Calculated properties

Zr6RuGe2 (space group P-62m) by r2SCAN -> interband imaginary permittivity ε″ at 3 eV 15, interband imaginary permittivity ε″ at 5 eV 11
AgTcH₂F₈ (space group P1̄) by r2SCAN+rVV10 -> Nv at 300 K 1.7e+20 per cm³, energy separation to the next valence band of the same spin 0.25 eV, energy offset to the valence-band maximum of the other spin channel 0.26 eV
C₁₁H₁₂N₄ (space group P1̄) by r2SCAN+rVV10 shifted to the HSE06 gap -> index of refraction at 589 nm along a principal axis tilted 18° from a 1.54, index of refraction at 45° to the b-axis for a wavelength of 589 nm 1.98, RI at 589 nm (47° from the c axis) 2.37
PdPt₃In₄ (space group R3) by r2SCAN -> Pd 4d partial density of states at the Fermi level per eV per Pd atom 0.16, Pt 5d partial density of states at the Fermi level per eV per Pt atom 0.21, In 5s partial density of states at the Fermi level per eV per In atom 0.069, In 5p partial density of states at the Fermi level per eV per In atom 0.24